Computed values

Zn2SnS4 [I-4] by N12 → hole effective mass (harmonic mean over directions) 0.506 m0
CaTaNO2 [P4mm] by DFT (PBEsol) (remark: doubtful) → hole effective mass (harmonic mean over directions) 0.567 m0
RbLiS [P4/nmm] by DFT (PBEsol) → hole effective mass (harmonic mean over directions) 1.047 m0, VRH shear modulus G 16.78 GPa, VRH Young's modulus 41.75 GPa, elastic modulus C11 54.30 GPa, elastic modulus C12 13.20 GPa
LaYTl2S4 [P2/m] by DFT-LDA → hole effective mass (harmonic mean over directions) 0.311 m0
As4S7 [P-1] by rVV10 (remark: doubtful) → hole effective mass (harmonic mean over directions) 0.661 m0
CsLiZnSe2 [I-4m2] by DFT-LDA → hole effective mass (harmonic mean over directions) 0.512 m0
AgLiHgSiTe4 [I-4] by mTASK (remark: doubtful) → hole effective mass (harmonic mean over directions) 0.392 m0
Cs2ZnO2 [Ibam] by r2SCAN meta-GGA (remark: doubtful) → hole effective mass (harmonic mean over directions) 3.026 m0
Cu2HgSnSSe3 [Cm] by HISS+SOC → hole effective mass (harmonic mean over directions) 0.239 m0
Cd2Mg2HgZnS6 [Cm] by r2SCAN+D4 → hole effective mass (harmonic mean over directions) 0.596 m0, mixing enthalpy with respect to Cm Cd2Hg3ZnS6 and Cm Cd2Mg3ZnS6 -2.017 meV atom⁻¹
Te4Bi3AsSe2 [Cm] by optPBE-vdW (remark: doubtful: the gap is so narrow that the bands may be inverted) → hole effective mass (harmonic mean over directions) 0.331 m0
RbCdSbBr3Cl3 [P1] by r2SCAN meta-GGA (remark: doubtful) → hole effective mass (harmonic mean over directions) 3.814 m0
Cs2Ag2TiTe4 [C222] by DFT (PBEsol) → hole effective mass (harmonic mean over directions) 0.658 m0, VRH shear modulus G 12.16 GPa, VRH Young's modulus 30.82 GPa, Voigt-Reuss-Hill Poisson ratio ν_VRH 0.267, polycrystalline longitudinal elastic wave velocity vl 2.613 km s⁻¹
SrGeTe2 [R-3m] by WC → hole effective mass (harmonic mean over directions) 0.517 m0
CsBeP [P4/nmm] by DFT (PBEsol) → hole effective mass (harmonic mean over directions) 0.249 m0, VRH shear modulus G 11.17 GPa, VRH Young's modulus 25.03 GPa, elastic modulus C11 75.49 GPa, elastic modulus C12 0.93 GPa
SrPbO3 (strontium plumbate) [R-3] by HSE06 hybrid DFT (remark: doubtful) → hole effective mass (harmonic mean over directions) 3.019 m0
RbNa2TaSe4 [I-42m] by r2SCAN+D3(BJ) → hole effective mass (harmonic mean over directions) 1.071 m0
Sc2O2S (scandium oxysulfide) [Immm] by BLYP → hole effective mass (harmonic mean over directions) 1.667 m0
BaTaN3 [Cmcm] by BEEF-vdW → hole effective mass (harmonic mean over directions) 0.830 m0
ordered Cs0.5Rb0.5Te [Pmc2_1] by DFT-LDA (remark: doubtful: it relaxed to a cell whose proportions differ from the given one's by over 8%) → hole effective mass (harmonic mean over directions) 0.456 m0, VRH shear modulus G 7.74 GPa, VRH Young's modulus 20.61 GPa, ω_max(Γ) of the simulation cell 117.2 cm-1, mixing enthalpy with respect to Pbam CsTe and Pbam RbTe 3.829 meV atom⁻¹, Voigt-Reuss-Hill Poisson ratio ν_VRH 0.332
ordered GeS0.75Te0.25 [C2/m] by TASK → hole effective mass (harmonic mean over directions) 0.044 m0
Ca2Zr3O8 [C2/m] by r2SCAN+D3(BJ)-ATM (remark: doubtful) → hole effective mass (harmonic mean over directions) 2.017 m0
MgAl2HfO6 [R3] by MVS (remark: doubtful) → hole effective mass (harmonic mean over directions) 1.660 m0
ordered GaSb0.2As0.8 [I-4] by MGGAC → hole effective mass (harmonic mean over directions) 0.188 m0
MgZnY4O8 [F-43m] by HSE06 hybrid DFT → hole effective mass (harmonic mean over directions) 1.222 m0, VRH shear modulus G 67.68 GPa, VRH Young's modulus 172.5 GPa, ω_max(Γ) of the simulation cell 561.2 cm-1, mixing enthalpy with respect to Fd-3m ZnY2O4 and Fd-3m MgY2O4 -0.629 meV atom⁻¹, Voigt-Reuss-Hill Poisson ratio ν_VRH 0.275
Cs2Ag2ZrS4 [C222] by r2SCAN meta-GGA → hole effective mass (harmonic mean over directions) 0.922 m0, ω_max(Γ) of the simulation cell 367.1 cm-1
Sn4HfS4Se6 [P3m1] by DFT-LDA → hole effective mass (harmonic mean over directions) 0.601 m0
Mg2Zn5Te7 [R3m] by r2SCAN meta-GGA → hole effective mass (harmonic mean over directions) 0.334 m0
LuBi3O4Br4 [I4mm] by r2SCAN+D3(BJ) → hole effective mass (harmonic mean over directions) 1.156 m0, ω_max(Γ) of the simulation cell 548.3 cm-1, mixing enthalpy with respect to P4/nmm LuOBr and P4/nmm BiOBr 11.75 meV atom⁻¹
Cu2TlAlSe3S [P1] by HSE06 hybrid DFT → hole effective mass (harmonic mean over directions) 0.296 m0, mixing enthalpy with respect to I-4 Cu2TlAlSe4 and I-4 Cu2TlAlS4 2.696 meV atom⁻¹
HgMg2SSe2 [P3m1] by r2SCAN meta-GGA → hole effective mass (harmonic mean over directions) 0.314 m0
AlVO4 [P2/c] by r2SCAN meta-GGA (remark: doubtful) → hole effective mass (harmonic mean over directions) 1.043 m0